First-principles data

Crystal; Symmetry; Method; Bulk modulus [GPa]
NbFeCo₂; P4/mmm; r2SCAN; 187
beta-erbium pyrosilicate; -; r2SCAN; 157
CsVP₂S₇; C2; r2SCAN; 17
CaMg₂Al₉; R3̄m; r2SCAN; 68
CuSCN; P63mc; r2SCAN; 53
Ag₂InAsS₄; P1; r2SCAN; 38
KAuTe; P6₃/mmc; r2SCAN+rVV10; 34
BaRh₂B₂N; I4/mmm; r2SCAN; 171
LaIrAs₂; Cmcm; r2SCAN; 117
V₃O₄F₂; Pc; r2SCAN+U; 181
Rh₅IrS₈; F4̄3m; r2SCAN; 152
SnGeSe4; P-42c; r2SCAN+rVV10; 26
Ti8V2Fe; C2/m; r2SCAN; 106
K₃MoO(SH)S₃; Pmn2₁; r2SCAN+rVV10; 22
Sc8ZrN6; R-3; r2SCAN; 133
YPdZn; Pnma; r2SCAN; 97